Computed values

r²SCAN run on amorphous In-Ga-Zn oxide (In:Ga:Zn = 2:3:1), O atom (neighbours Ga at 1.83 Å (which has 4 O), Zn at 1.92 Å (4 O), In at 2.09 Å (6 O)), defect-free, quenched sample 7 (remark: not checked against measurements; a learned potential made the glass) finished: initial-state O 1s binding-energy shift (relative to its element's mean in the defect-free film) = -0.15 eV
ωB97M-V/SMD//B3LYP-D4 with no outer waters run on aqueous conversion of [Ti(H3SiO4)2(OH)3(H2O)]⁻ (octahedral, singlet, ligand bound by 2 O, protonated at O ×6) to [Ti(H3SiO4)2(OH)3]⁻ (trigonal bipyramidal, singlet, ligand bound by 2 O, protonated at O ×6), balanced by liquid water; ligand, in any protonation state: silicate (remark: not checked against measurements) finished: standard Gibbs energy change at 25 °C = -6.0 kJ/mol
PBEsol on HSE06 geometries run on beta-Si₃N₄, Si_N–Si_N pair, charge -1, spin 1/2, on the N site with 3 Si at a mean 1.73 Å and the N site with 3 Si at a mean 1.73 Å, about C1 symmetry, nucleus: Si with 4 N at 1.73 to 1.74 Å, 5.29 Å from the atom with the most spin (remark: this charge is never the stable one) finished: net spin on the atom (in its Voronoi cell) = 0.012 electrons
HSE06 on r2SCAN+rVV10 geometries run on antipolar orthorhombic (Pbca) Hf0.5Zr0.5O2 with Ho on 12.5% of the cation sites and compensating vacancies on 3.12% of the O sites, stress-free, one quasi-random Hf14Zr14Ho4O62 cell (remark: not checked against measurements) finished: energy relative to the polar Pca21 phase = 1.0 meV per formula unit
r²SCAN run on CoAl (Pm3̄m, No. 221), (110) cleavage, cut between atomic planes 1.99 Å apart, with Co and Al outermost on both sides (remark: alternating moments, which are left out, would lower it) finished: traction (at a rigid opening of 0.15 Å) = 21.2 GPa, traction (at a rigid opening of 0.3 Å) = 32.8 GPa, traction (at a rigid opening of 0.45 Å) = 37.5 GPa, traction (at a rigid opening of 0.53 Å) = 38.1 GPa, traction (at a rigid opening of 0.6 Å) = 37.7 GPa, traction (at a rigid opening of 0.8 Å) = 34.3 GPa
HSE06 run on ferroelectric orthorhombic HfO₂, Ta_Hf–Si_Hf pair, charge -2, spin 1/2, about C1 symmetry, nucleus: O with 3 Hf at 2.09 to 2.25 Å and 1 Ta at 2.21 Å, 2.21 Å from the atom with the most spin (remark: the electron may be partly the host's own) finished: isotropic ¹⁷O hyperfine coupling a = 0.55 MHz, axial ¹⁷O hyperfine coupling b (A∥ = a + 2b) = -4.00 MHz, quadrupole coupling eQVzz/h of ¹⁷O = -1.73 MHz, field-gradient asymmetry η = 0.15, net spin on the atom (in its Voronoi cell) = 0.036 electrons, net p spin on the atom (in its PAW sphere) = 0.008 electrons
LDA on r2SCAN+rVV10 geometries run on ferroelectric Pca2_1 ZrO₂(001) film sandwiched between Mo(110) electrodes under short-circuit conditions, 8 cation planes thick, bcc Mo strained to fit the film, abrupt single-domain model, polarization counted from cubic fluorite, with 1/2 F added for each outermost cation at its top interface, polarized toward the top interface (remark: not checked against measurements) finished: shift of the top interface's electron barrier from the stoichiometric interface's = 0.16 eV
HSE06 on r2SCAN geometries run on a-In–Ga–Zn–O with cation ratio In:Ga:Zn = 1:3:6, O atom (bonded to 2 Ga and 1 Zn; 3.47 Å from the defect) at interstitial H (charge -1; as H on metal; nearest metals Ga at 1.6 Å, Ga at 2.0 Å, Ga at 2.9 Å, In at 3.0 Å and Zn at 3.3 Å) (remark: such values missed their lab check; a learned potential made the glass; usually not the lowest form at this charge) finished: quadrupole coupling C_Q of ¹⁷O = 5.98 MHz
HSE06 ΔSCF on r2SCAN geometries run on amorphous Ga-Zn oxide (Ga:Zn = 2:1), O atom (of a hydroxyl; neighbours Ga at 1.93 Å (which has 5 O), Zn at 2.18 Å (5 O), Zn at 2.24 Å (5 O); H at 0.971 Å; 0.97 Å from the defect) at interstitial H (charge +1; as a hydroxyl; nearest metals Ga at 2.3 Å, Zn at 2.6 Å, Zn at 2.6 Å, Ga at 3.0 Å and Zn at 3.3 Å) (remark: a learned potential made the glass; without the cell's charged background, about 0.2 eV higher per unit of positive charge) finished: core-level O 1s binding-energy shift (relative to its element's mean in the defect-free film) = 1.68 eV
HSE06 on r2SCAN geometries run on amorphous indium-gallium oxide (1:5 In:Ga), Ga atom (bonded to 5 O at 1.89 to 1.98 Å), defect-free, quenched sample 4 (remark: such values missed their lab check; a learned potential made the glass) finished: quadrupole coupling C_Q of ⁷¹Ga = 26.6 MHz
HSE06 run on interstitial C near the interface of SiO2 on 4H-SiC(11-20), 4.6 Å into the amorphous SiO2 from interface 2, bonded to 1 O + 1 Si at charge +2, bonded to 1 O + 2 Si at charge -2 (remark: one site in one model; includes a wider rearrangement of the stack; its rebonding leaves an atom further out short of a bond; not converged with the cell's size; this method missed its lab check) finished: transition level above valence band of 4H-SiC (+2/0) = 1.00 eV, transition level below conduction band of 4H-SiC (+2/0) = 2.14 eV, transition level above valence band of amorphous SiO2 (+2/0) = 3.20 eV, transition level below conduction band of amorphous SiO2 (+2/0) = 4.27 eV
ωB97M-V//r2SCAN+rVV10 run on clean InSb (110) facet, neutral Bi atom on Sb's site, 1.80 nm² cell (remark: r2SCAN+rVV10 missed its lab check) finished: segregation energy from the sixth atomic layer to the top atomic layer (negative if favourable) = -0.30 eV, segregation energy from the sixth atomic layer to the second atomic layer (negative if favourable) = -0.01 eV, segregation energy from the sixth atomic layer to the third atomic layer (negative if favourable) = -0.03 eV, segregation energy from the sixth atomic layer to the fourth atomic layer (negative if favourable) = 0.00 eV
ωB97X-D3(BJ) run on transition state for gas-phase ligand exchange between SiH(OCH₃)₃ and AlH₃ to give SiH₂(OCH₃)₂ and AlH₂(CH₃O), singlet path finished: Si-O distance (breaking bond) = 2.39 Å, Si-O Mayer bond order (breaking bond) = 0.20, Al-H distance (breaking bond) = 1.82 Å, Al-H Mayer bond order (breaking bond) = 0.30, Si-H distance (forming bond) = 1.55 Å, Si-H Mayer bond order (forming bond) = 0.64
transition-state theory with Eckart tunneling on r2SCAN-D4//ωB97X-D3(BJ) run on gas-phase conversion of InCl₃ to In(SiCl₃)Cl₂ via silylation by Si₂Cl₆ with release of SiCl₄ (remark: not checked against measurements) finished: log10 of the rate constant in cm³ molecule⁻¹ s⁻¹ (100 °C, high-pressure limit) = -34.5, log10 of the rate constant in cm³ molecule⁻¹ s⁻¹ (200 °C, high-pressure limit) = -30.5, log10 of the rate constant in cm³ molecule⁻¹ s⁻¹ (300 °C, high-pressure limit) = -27.8, log10 of the rate constant in cm³ molecule⁻¹ s⁻¹ (400 °C, high-pressure limit) = -26.0
harmonic transition-state theory on RPBE//rev-vdW-DF2 run on the reaction MoCp2Cl2* → Mo(cyclo[CCHCHCHCH])CpCl2* + H* on Mo(110) precovered with 9.1 CO per nm², 1.75 nm² cell (remark: an adsorbed state may be short-lived; may be too fast, as any rise to the separated fragments isn't counted; the reactant is unbound in this method, so this means little) finished: log10 of the forward rate constant in s⁻¹ (200 °C) = -4.2, log10 of the forward rate constant in s⁻¹ (300 °C) = -1.3, log10 of the forward rate constant in s⁻¹ (400 °C) = 0.7
RPBE run on Al(111) with 1/4 ML of substitutional Au in the topmost layer (remark: the added element's arrangement is assumed) finished: work function = 4.00 eV
ωB97M-V//ωB97X-D3(BJ) run on the gas-phase dissociation MnCp(CO)(N2)⁻ → Mn(CO)(N2) + Cp⁻ (remark: not checked against measurements; spin-contaminated) finished: dissociation energy at 0 K = 2.58 eV
harmonic transition-state theory on RPBE//rev-vdW-DF2 run on SiH₂Cl₂* → SiH₂Cl* + Cl* on Ni/Si-terminated NiSi(111) with 6.9 Cl per nm² already adsorbed, 1.16 nm² cell finished: log10 of the reaction probability per collision from the gas (300 °C, if the layer doesn't block it) = -26.2
r2SCAN+rVV10//rev-vdW-DF2 run on reaction Si3H8* → SiH3SiHSiH3* + H* on Si-terminated CoSi2(111) precovered with 2.7 Me-amd per nm², 1.49 nm² cell, Me-amd: N,N'-dimethylacetamidinate (remark: not checked against measurements; the layer rearranges into a lower form than its reference; the layer has a lower arrangement that the search missed) finished: reaction energy (each species adsorbed separately) = -0.81 eV
PBE0-D3(BJ)/SMD//B3LYP-D4 run on the aqueous cleavage of the Si-H bond of SiH2(CH3)-H (a cluster model of hydrogen-rich SiC or SiCO) by water, 3 further explicit waters, in pure water, direct path with no adduct (remark: this method missed its lab check) finished: Gibbs energy barrier at 25 °C (largest rise from the reactants or any minimum reached first) = 126.9 kJ/mol, log10 of the Eyring rate per bond in s⁻¹ (25 °C, in pure water) = -9.4
transition-state theory on HSE06-D3(BJ)//r2SCAN+rVV10 run on Ge(100)-(2×1), with one SH and one H on each dimer, and every SH on the same side of the row, etch step (*Ge)2(*GeH)Ge(SH) + H2O(g) + H2O(g) → (*Ge)(*GeH)Ge(OH)(SH) + *GeH + H2O(g) (H2O breaking the Ge-Ge back bond, with a second H2O as the proton's relay), at a site where one Ge atom starts bonded to S at 2.26, Ge at 2.45, Ge at 2.46, Ge at 2.50 Å, 1.28 nm² cell (remark: r2SCAN+rVV10 missed its lab check on barriers) finished: log10 of the rate constant of crossing the barrier in s⁻¹ (from the adsorbed state, 25 °C) = -24.0, log10 of the rate constant of crossing the barrier in s⁻¹ (from the adsorbed state, 250 °C) = -8.9, log10 of the rate constant of crossing the barrier in s⁻¹ (from the adsorbed state, 600 °C) = -0.8
PBE0-D3(BJ)/SMD//B3LYP-D4 run on acid hydrolysis of the Zr–N bond by aqueous H₃O⁺ in the Zr(OH)₃-NH₂ cluster model of an oxidized zirconium nitride surface, 3 further explicit waters, etchant at 1 mol/L, hydrolysis (remark: this method missed its lab check; includes the metal's uptake of water; the metal may hold too few waters) finished: Gibbs energy of the transition state relative to the separated reactants (Zr-N breaks and H transfer, 25 °C) = -53.9 kJ/mol, Gibbs energy of the product complex relative to the separated reactants (25 °C) = -116.1 kJ/mol
r²SCAN run on CuAl2 (I4/mcm), C16 structure, in shear on (110) along [1-11], other stresses relaxed finished: strain normal to the plane (at 1.4% shear strain) = 0.0 %, strain normal to the plane (at 3.5% shear strain) = 0.1 %, strain normal to the plane (at 7% shear strain) = 0.5 %, strain normal to the plane (at 10.5% shear strain) = 0.9 %, strain normal to the plane (at 14% shear strain) = 0.7 %, strain normal to the plane (at 17.5% shear strain) = 0.6 %
RPBE//rev-vdW-DF2 run on reaction Ti(N(CH3)2)3(Cp)* → Ti(N(CH3)2)3* + (Cp)* on Si-terminated C54-TiSi2(111) precovered with 17.6 Ti per nm², 1.82 nm² cell (remark: the program warned about an electronic state) finished: energy of the transition state relative to the gas-phase reactant = -0.95 eV
DD-PBE0 on HSE06 geometries run on rutile SnO₂ (P4₂/mnm, No. 136), In_Sn–In_Sn pair, charge -1, spin 1/2, about Cs symmetry, nucleus: O with 1 Sn at 2.12 Å and 2 In at 2.21 to 2.25 Å, with the most spin finished: isotropic ¹⁷O hyperfine coupling a = -49.7 MHz, axial ¹⁷O hyperfine coupling b (A∥ = a + 2b) = -132 MHz, quadrupole coupling eQVzz/h of ¹⁷O = -14.1 MHz, net spin on the atom (in its Voronoi cell) = 0.910 electrons
r2SCAN on r2SCAN+rVV10 geometries run on a free-standing (101) film of 6 cation layers cut from tetragonal (P42/nmc) HfO2, indexed on a 3.6 × 3.6 × 5.2 Å cell, bare, doped with 2 Lu for Hf and 1 O vacancy per 45 Å² cell, dopants in the outermost cation layer (remark: the same calculation in r2SCAN+rVV10 missed its lab check; the doped film is only metastable; includes the doped film's leaving its phase with the dopants in the middle) finished: segregation energy from the film's middle (negative if favorable) = -0.006 eV per Lu
LDA run on α-In₂Se₃-type monolayer AlGaSe₃ (Se-Al-Se-Ga-Se, bottom to top), the polar form is the one with its fourfold metal below, in a form that is polar, but stacked as AbBaC, on the polar form's lattice (remark: not checked against measurements) finished: energy relative to the polar form = -2.55 meV per 5-atom cell
r²SCAN run on InP (F4̄3m, No. 216), Ge substituting for In at the In core of a 90° Shockley partial, Burgers vector 1/6⟨112⟩, line along ⟨110⟩, glide plane (111), core structure: glide set, with the double-period reconstruction, one defect per 16.7 Å of line (remark: this method missed its lab check in Si; includes the potential of a charged line, which depends on the cell) finished: binding energy to the dislocation (positive if they attract, charge +1) = 0.91 eV
r²SCAN run on melt-quenched amorphous InGaZnO₄ (quench rate 270 K/ps), O atom (bonded to 2 In and 1 Zn; 3.49 Å from the defect) at an O vacancy with one H 3.5 Å away (charge -1; as H on metal; the missing O was bonded to 1 In and 3 Zn; the metals nearest to the vacant site are In at 1.6 Å, In at 1.8 Å, Zn at 2.0 Å, Zn at 3.6 Å and In at 3.9 Å) (remark: not checked against measurements; a learned potential made the glass; metals trap two of the electrons, and in HSE06 such forms are almost never as stable as charge +1; includes a lasting rearrangement of the glass; without the cell's charged background, about 0.2 eV higher per unit of positive charge; with the core hole its sign may differ) finished: initial-state O 1s binding-energy shift (relative to its element's mean in the defect-free film) = 0.07 eV, initial-state O 1s binding-energy shift (relative to the same atom without the defect) = -0.06 eV
G0W0@ωB97X-D3(BJ)//ωB97X-D3(BJ) run on gaseous As(NH2)(NHtBu)2, name: aminobis(tert-butylamino)arsine finished: binding energy of occupied level 1 (counted from the highest, with levels of like energy grouped) = 7.8 eV, binding energy of occupied level 2 (counted from the highest, with levels of like energy grouped) = 9.0 eV, binding energy of occupied level 3 (counted from the highest, with levels of like energy grouped) = 9.9 eV, binding energy of occupied level 4 (counted from the highest, with levels of like energy grouped) = 10.3 eV, binding energy of occupied level 5 (counted from the highest, with levels of like energy grouped) = 11.5 eV, binding energy of occupied level 6 (counted from the highest, with levels of like energy grouped) = 12.0 eV
RPBE//r2SCAN+rVV10 run on Si₀.₅Ge₀.₅(100)-(2×1):Cl (one Cl per dimer atom), etch step (*Si)2GeCl2 + HCl(g) → (*Si)GeCl3 + *SiH (HCl breaking the Ge-Si back bond; once the site has reacted with 1 HCl), at the Ge that starts bonded to Cl at 2.17, Cl at 2.19, Si at 2.41 and Si at 2.43 Å, whose 2.43 Å bond breaks, 1.22 nm² cell (remark: r2SCAN+rVV10 missed its lab check on barriers; includes the strain of a crowded layer; one random arrangement of the alloy) finished: activation barrier (from the adsorbed state) = 2.10 eV, transition-state energy (relative to the separated reactants) = 2.15 eV, reverse barrier = 1.85 eV, overall barrier (largest rise from any state to a later one) = 2.15 eV
LAK with a full core hole on r2SCAN geometries run on amorphous In-Ga-Zn oxide (In:Ga:Zn = 10:1:1), O atom (neighbours Ga at 1.81 Å (which has 4 O), Zn at 1.88 Å (4 O), In at 2.15 Å (5 O); 3.6 Å from the defect) at an O vacancy (charge 0; the missing O was bonded to 2 In and 1 Ga; nearest metals In at 1.7 Å, Ga at 1.8 Å, In at 2.6 Å, Zn at 3.7 Å and Ga at 3.8 Å), 1 eV broadening, energy scale calibrated to ZnO's measured peak (remark: not checked against measurements; a learned potential made the glass) finished: peak cross-section of the O K-edge absorption (1st of 2 peaks) = 1.13 Mb, peak cross-section of the O K-edge absorption (2nd of 2 peaks) = 0.70 Mb